Computed values

Formula	Space group	System	Theory	Result
BeSiSb₂	I4̄2d, tetragonal	-	GGA-PBEsol	calculated VBM–CBM gap 0.32 eV
TiCoSi	P4/nmm, tetragonal	at 5 gigapascals	PBEsol+DMFT	largest local d moment surviving at long times in the paramagnet 0.174 μ_B; maximum equal-time d-shell moment 1.624 μ_B; effective mass enhancement 1.248
YNbO₄	P2₁/c, monoclinic	-	GGA-PBEsol	ΔEf -3.15 eV per atom
LiHgBr₃	C2/m, monoclinic	biaxially strained by +1% in the (001) plane	CHGNet 0.3.0+D3(BJ) (machine-learned potential)	volume 28.7 Å3/atom
CO	P2₁3, cubic	-	r2SCAN+rVV10	volume 19.2 Å3/atom
Ga₃AlAs₃Sb	R3m, rhombohedral	-	GAM	elastic stiffness constant C44 32.30 GPa; νH 0.214; HV (empirical estimate) 5.297 GPa; polycrystalline longitudinal sound velocity 4.577 km/s; shear sound speed (polycrystalline) 2.760 km/s; θD from elastic constants 305.6 K
Nb₄W₅	P3̄m1, trigonal	-	r²SCAN	mass density 14.25 g/cm3; mean distance to the closest neighbouring atom 2.745 Å; a-axis lattice constant 4.554 Å; cell length c 8.372 Å; ⟨d⟩ from the Nb site to its 14 NNs 2.976 Å
NaIrSe2	R-3m	-	GGA-PBEsol	lowest ω_opt(Γ) (< 0 if imaginary) 106.2 cm⁻¹; lattice thermal conductivity at 300 K, averaged over x, y and z 4.396 W m-1 K-1; phonon thermal conductivity perpendicular to the c-axis at 300 K 5.990 W m-1 K-1; phonon thermal conductivity along the c-axis at 300 K 1.208 W m-1 K-1; orientation-averaged phonon thermal conductivity at 300 K for isotopically pure material 4.449 W m-1 K-1
HfTaSe₂Te₂	P3̄m1, trigonal	-	r2SCAN+rVV10	lowest ω_opt(Γ) (< 0 if imaginary) 21.40 cm⁻¹
Hf2Au3	P4/nmm	-	GGA-PBEsol	N(E) within ~0.2 eV of EF 0.356 states/eV per atom; VRH shear modulus G 63.79 GPa; VRH-averaged elastic modulus E 170.0 GPa; elastic stiffness constant C11 206.5 GPa; elastic stiffness constant C12 162.4 GPa; elastic stiffness constant C13 127.8 GPa
GaAl₂BSb₄	R3m, rhombohedral	-	LDA	N(E) within ~0.2 eV of EF 0.033 states/eV per atom
Pt₂CdZn	Pmmm, orthorhombic	-	r²SCAN	room-temperature resistivity 3.7 uOhm cm